| crystal | space group | case | functional | remark | result |
|---|---|---|---|---|---|
| SrCo2Sb2 | I4/mmm | - | PBEsol | without LO-TO splitting | highest-frequency Γ mode without LO–TO splitting 243 cm^-1 |
| YRhBC | P4/nmm | neutral Rh vacancy, 32-atom cell, from the pure elements | optB86b-vdW | doubtful: it includes the strain energy of another functional's geometry | defect formation energy 1.15 eV |
| Y₂Zn₅Si | P2₁/m, no. 11 | neutral interstitial oxygen atom, 32-atom cell, from the pure elements | MACE-MPA-0 (machine-learned potential) | - | defect formation energy -3.68 eV |
| LaZn₂In | - | (001)-cut slab, about 8 Å thick (on the ordered crystal's own axes), with Sn for the outermost In | vdW-DF2 | - | electronic density of states near the Fermi level (within about 0.2 eV) 0.392 states/eV per atom |
| MgPd₂Ga | P4/mmm, no. 123 | cadmium-for-gallium substitution, 1 in 8 | r²SCAN | - | electronic density of states near the Fermi level (within about 0.4 eV) 0.369 states/eV per atom |
| MnPt₂Al₄ | R3̄m, no. 166 | - | r²SCAN | - | electronic density of states near the Fermi level (within about 0.2 eV) 0.274 states/eV per atom; DOS spin polarization near EF 32.68 %; largest local magnetic moment (spin contribution) 3.683 Bohr magnetons |
| Fe₇Pt₆ | R3̄m, no. 166 | (101̄1) face, 12.2 Å film | PBEsol | - | surface formation energy 2.24 J m-2 |
| VTlF₂ | - | (112̄0)-cut slab, about 10 Å thick (on the ordered crystal's own axes), with Al for the outermost Tl | r²SCAN | - | largest local magnetic moment (spin contribution) 2.426 Bohr magnetons |
| TaFeB₄ | P6/mmm, no. 191 | - | PET-OMat-S (machine-learned potential) | - | C44 158.3 GPa; isotropic Poisson ratio (VRH) 0.221; longitudinal wave velocity of the polycrystalline aggregate 7.333 km s⁻¹; transverse wave speed cT in a polycrystalline solid 4.390 km s⁻¹; Debye temperature ΘD from the average sound velocity 719.9 K |
| NaLi₄NBr₂ | R3̄m, no. 166 | (112̄0) face, 3.8 Å film | MGGAC | - | ionisation energy 3.38 eV |
| LaB2C6 | P6/mmm | - | PBEsol | - | formation energy -0.21 eV per atom |
| Mg₆InBi₅ | P1̄, no. 2 | (010) face, 19.6 Å film | r²SCAN | - | WF 4.08 eV |
| TiTaMnIr | - | (110)-cut slab, about 9 Å thick, with Co for the outermost Ir | LDA | - | net spin moment 0.00 μ_B/atom |
| CaAu₂AgAl₂ | P3̄m1, no. 164 | (101̄0) face, 7.7 Å film | HSE06 | - | WF 4.15 eV |
| BiSbAs2Se2 | C2/m | - | rev-vdW-DF2 | - | formation energy -0.11 eV per atom |
| CaAu₁₀Cu₂ | P1̄, no. 2 | neutral interstitial nitrogen atom, 26-atom cell | r²SCAN+SOC | - | electronic density of states near the Fermi level (within about 0.4 eV) 0.302 states/eV per atom |
| Ba2SO | P-4m2 | - | BEEF-vdW | - | shear modulus (VRH average) 4.88 GPa; aggregate Young's modulus Y (VRH) 13.97 GPa; energy of mixing ΔE_mix (reference states: BaO and BaS, both in space group F4̄3m) 49.05 meV per atom; isotropic Poisson ratio (VRH) 0.432; longitudinal wave velocity of the polycrystalline aggregate 3.233 km s⁻¹; transverse wave speed cT in a polycrystalline solid 1.117 km s⁻¹ |
| Au5Ag | Amm2 | neutral O interstitial, 36-atom cell, Ag-rich | MS-PBEl | doubtful: it includes the strain energy of another functional's geometry | defect formation energy 1.43 eV |
| BaCo₂N₂ | - | (101)-cut slab, about 8 Å thick (on the ordered crystal's own axes), with Fe for the outermost Co | PBEsol | - | electronic density of states near the Fermi level (within about 0.2 eV) 0.577 states/eV per atom; DOS spin polarization near EF -19.33 %; largest local magnetic moment (spin contribution) 1.099 Bohr magnetons |
| CaInGe | P6₃/mmc, no. 194 | neutral vacancy on the calcium sublattice (next to 6 Ge), 36-atom cell, from the pure elements | PBEsol | - | defect formation energy 2.54 eV |
| La₂Ir₄AsP₃ | P4̄m2, no. 115 | - | vdW-DF | - | electronic density of states near the Fermi level (within about 0.4 eV) 0.486 states/eV per atom |
| Pt₂SSe₂Te | Pm, no. 6 | arsenic-for-tellurium substitution (site 2 of 2), 1 in 4 | rev-vdW-DF2 | doubtful: it includes the strain energy of another functional's geometry | substitutional energy 0.26 eV |
| NiCu₂Si | I4̄m2, no. 119 | - | r²SCAN+rVV10 | - | electronic density of states near the Fermi level (within about 0.4 eV) 0.406 states/eV per atom |
| MgAg₆Al | P4/mmm, no. 123 | neutral vacancy on the aluminum sublattice, 32-atom cell, from the pure elements | MS1 | doubtful: it includes the strain energy of another functional's geometry | defect formation energy 1.43 eV |
| ordered ZnS₀.₅Te₀.₅ | R3m, no. 160 | antimony-for-sulfur substitution (site 1 of 2), 1 in 8 | LDA | doubtful: it includes the strain energy of another functional's geometry | substitutional energy 2.33 eV |
| MgHgSi₂As₄ | I4̄, no. 82 | - | HSE06 | - | computed largest energy gap near the Fermi level 1.583 eV; computed highest occupied to lowest unoccupied eigenvalue gap 1.583 eV |
| Ta3W2Mo | P4/mmm | - | WC | - | computed Eg 0.00 eV |
| ordered Ta₀.₇₅Nb₀.₂₅Mo | P4/mmm, no. 123 | vanadium-for-niobium substitution, 1 in 4 | r²SCAN+SOC | doubtful: it includes the strain energy of another functional's geometry | substitutional energy 0.28 eV |
| Ni₅AgIn₉ | P31m, no. 157 | - | MACE-MPA-0 (machine-learned potential) | - | bulk modulus K 83 GPa |
| Bi₆SbAs₃Se₄ | P1, no. 1 | - | PBEsol | - | theoretical density 7.876 g/cm^3; average nearest-neighbour interatomic distance 2.779 Å; unit cell dimension a 7.576 Å; unit-cell parameter b 8.164 Å; lattice parameter c 8.168 Å; mean separation ⟨d⟩ between antimony and its 5 closest neighbors 3.072 Å |
| Rb₂PoCl₆ | I4/m, no. 87 | (101) face, 11.9 Å film | r²SCAN | - | conduction band minimum below the vacuum level 3.30 eV |
| In₃GaPSb₃ | R3m, no. 160 | - | MS1 | - | electronic density of states near the Fermi level (within about 0.4 eV) 0.053 states/eV per atom |